Compound, Case, Method, Remark, log10(R_Ru(0001)/R_HfO₂) for uptake at 150 °C
bare Ru(0001) versus amorphous HfO2 with 6.7 OH per nm², "initial uptake of (cyclopentadienyl)tris(dimethylamido)hafnium after the inhibitor butanoic acid (100 Pa; a layer with a one-molecule gap in each cell wherever it stays), precursor at 10 Pa", transition-state theory on optB88-vdW//r2SCAN+rVV10 (no better than guessing on published processes), "r2SCAN+rVV10 missed its lab check on sticking probabilities; first steps on ideal surfaces, not a film's selectivity; one patch of a glass that a learned potential made; this approach missed its lab check on selectivity; uptake on HfO2 is rough; uptake on Ru(0001) may be too low", -48.6